Within PET-OMAD-S (machine-learned potential), AuSiAs (R3m) is found to have an elastic tensor component C44 of 20.09 GPa and a ν_H of 0.284.